{"formula": "noncrystalline SiO2 surface with 4.1 OH per 100 Å²", "case": "etch step (*O)2Si(OH)2 + H2O(g) + NH3(g) → (*O)Si(OH)3 + *OH + NH3(g) (H2O breaking the Si-O back bond, with NH3 as the proton's relay; once the site has reacted with 1 H2O), at the Si atom initially coordinated to four O atoms at 1.61, 1.63, 1.63 and 1.63 Å, breaking the 1.63 Å bond, 1.45 nm² supercell", "xc": "HSE06-D3(BJ)//r2SCAN+rVV10", "remark": "not checked against measurements; one patch of a glass that a learned potential made; one site of one small amorphous model; the surface is metastable, as it has a lower form", "energy of co-adsorption of both molecules prior to reaction (exothermic negative) [eV]": -1.59, "E(separated products) − E(separated reactants) [eV]": -0.16, "E(separated products) − E(separated reactants) at the best site found [eV]": -0.33, "energy of the adsorbed products relative to the separated reactants [eV]": -0.71, "desorption energy E_des of the volatile product [eV]": 0.55}
{"formula": "bare W(110)", "case": "reaction Hf(OtBu)4 → C16H35HfO4* + H* (by C-H scission; Hf(OtBu)4 = tetrakis(tert-butoxo)hafnium) at a full inhibitor layer of ethanol (bound by EtOH → C2H5O* + ½ H2; 6.7 per nm²), less one molecule per cell,, 1.48 nm² cell", "xc": "r2SCAN+rVV10", "remark": "an unconfirmed saddle; the inhibitors move aside, over an unknown barrier; the reference layer relaxed to a lower form", "Bader atomic charge of the W atom taking part in the reaction, at the transition state [e]": 0.26, "Bader atomic charge of the C atom taking part in the reaction, at the transition state [e]": -0.24, "Bader atomic charge of the H atom taking part in the reaction, at the transition state [e]": -0.15}
{"formula": "ZnInGaO4", "sg": "R3m", "case": "vacant O lattice site, orientationally averaged, ordered configuration, Ga1In3-coordinated O site, defect charge +2, scattering by free carriers not included", "xc": "HSE06 (partly with r2SCAN force constants) + T-matrix and Boltzmann transport", "remark": "the same calculation in r2SCAN missed its lab check on dopants that give free carriers; the defect's scattering is probably a little low; the real, disordered material conducts heat much less well; a lower structure may have been missed; this charge state may not be the stable one", "phonon thermal conductivity at 300 K and a defect density of 1 × 10¹⁷ cm⁻³ [W/mK]": 25.4, "κ_L at 300 K with 1 × 10¹⁸ defects/cm³ [W/mK]": 25.3, "phonon thermal conductivity at 300 K and a defect density of 1 × 10¹⁹ cm⁻³ [W/mK]": 24.8, "k_ph (300 K, defect conc. 1e20 cm⁻³) [W/mK]": 21.4, "phononic thermal conductivity at 300 K with 1 × 10²¹ defects per cubic centimetre [W/mK]": 13.3}
{"formula": "Al(CH3)Cl adsorbed on Mo(321)", "xc": "optB88-vdW//rev-vdW-DF2", "remark": "the same calculation in rev-vdW-DF2 missed its lab check; some starts fell apart, so it may be short-lived", "E_f (vs. Al(s), CH4(g), HCl(g), H2(g)) [eV]": -2.87}
{"formula": "initially bare TiN(100), then modified (N replaced by O: 5.6 per nm²)", "case": "recoil ejection of O from the surface, kick along the outward normal to the O atom, which has 5 O-Ti bonds to the surface and lies 0.16 Å below the highest atom, 0.71 nm² cell at 0 K", "xc": "RPBE on r2SCAN geometries", "remark": "not checked against measurements", "energy to remove a neutral O atom to infinity without relaxation [eV]": 7.51}
{"formula": "β-phase Si3N4(0001) with 6.0 NH2 and 6.0 NH per square nanometre and CH2 adsorbed on it", "case": "molecular adsorption, coverage 0.67 nm⁻²", "xc": "r2SCAN+rVV10", "remark": "not checked against measurements; at best metastable, as a reacted form is lower in r2SCAN+rVV10", "E_ad (negative values indicate attraction to the surface) [eV]": -1.59}
{"formula": "amorphous mixed oxide of indium, gallium and zinc in the atomic proportions 3:1:2", "case": "O atom (neighbours Ga at 2.02 Å (which has 6 O), In at 2.17 Å (6 O), In at 2.19 Å (6 O), In at 2.22 Å (6 O)), defect-free, melt-quenched sample 3", "xc": "HSE06 ΔSCF on r2SCAN geometries", "remark": "not checked against measurements; a learned potential made the glass", "XPS chemical shift ΔE_b of the O 1s level relative to its mean in the defect-free film [eV]": -0.42}
{"formula": "MgZn2-type KAu2", "case": "cell and coordinates from the r²SCAN meta-GGA", "xc": "HSE06", "ρλ along the a axis at constant λ [×10⁻¹⁶ Ω m²]": 20.4, "product of bulk resistivity and electron mean free path for current along c, with constant mean free path [×10⁻¹⁶ Ω m²]": 20.6, "ρλ (constant λ, from direction-averaged σ) [×10⁻¹⁶ Ω m²]": 20.5}
{"formula": "amorphous Ga-Zn oxide (Ga:Zn = 1:5)", "case": "Zn atom (with a share of the trapped electrons; neighbours O at 1.94, 1.95 and 1.99 Å; nearest metal Zn at 2.58 Å; 2.07 Å from the defect) at an O vacancy (charge 0; the missing O was bonded to 4 Zn; nearest metals Zn at 1.5 Å, Zn at 1.7 Å, Zn at 2.0 Å, Zn at 2.1 Å and Zn at 2.8 Å)", "xc": "LAK on r2SCAN geometries", "remark": "such values missed their lab check; a learned potential made the glass", "⁶⁷Zn quadrupole coupling constant (C_Q) [MHz]": 21.0, "η_Q": 0.45}
{"formula": "gas-phase ion-pair formation e⁻ + Si(CH2tBu)Cl3 → Si(CH2tBu)Cl2⁺ + Cl⁻ + e⁻", "xc": "r2SCAN-D4//ωB97X-D3(BJ)", "remark": "not checked against measurements", "thermochemical threshold at 0 K [eV]": 7.98}
{"formula": "Cu(CH3C(O)CHC(CH2)O)(acac) adsorbed on Cu(111)", "case": "acac: acetylacetonate", "xc": "rev-vdW-DF2", "Bader charge on the adsorbate (net) [e]": -1.08, "work-function difference between the surface with and without the adsorbate, one adsorbate per 1.41 nm² [eV]": -0.84, "largest harmonic frequency of the adsorbed species [cm-1]": 3081}
{"formula": "gaseous AsHI", "case": "name: hydridoiodoarsenic", "xc": "r2SCAN-D4//ωB97X-D3(BJ)", "remark": "not checked against measurements; probably a little low, as the bonds to iodine come out too short", "EA (vertical) [eV]": 1.48, "anion vertical electron detachment energy (VEDE) [eV]": 1.62}